V_O near the a-Al2O3/a-SiO2 interface, 3.7 Å into the amorphous Al2O3 from interface 1, at a site bonded to 3 Al, Fermi level at the VBM of amorphous Al2O3, against O2 molecules by DFT-HSE06 (remark: one site in one model; includes a wider rearrangement of the stack; not converged with the cell's size; a lower structure may be missing; not checked against measurements) -> formation energy for a defect charge of +2 -0.75 eV
Si2 on Al/Rh-terminated RhAl(110) by RPBE//rev-vdW-DF2 (remark: the same calculation in rev-vdW-DF2 missed its lab check; an adsorbate's atoms are at most weakly bonded to each other) -> formation energy relative to SiH4(g) and H2(g) -0.28 eV